Calculated properties

With r2SCAN meta-GGA, we obtain for clinopyroxene CrNaGe2O6 a net magnetization of 0.3 μB/atom.
With DFT (PBE), we obtain for colquiriite-type CrCaLiF6 (spins alternating (0001) planes) (remark: doubtful: it includes the strain energy of another functional's geometry) an E − E(FM start) of -0.23 meV per Cr atom.
Calculations on Hf2ZrVO8 (space group Pmm2) with revTPSS yield a net magnetization of 0.1 μB/atom.
Calculations on Ge2Ga2O5 (space group P-3m1, #164) with rVV10 yield a harmonic mean of the directional hole effective masses of 1.011 mₑ.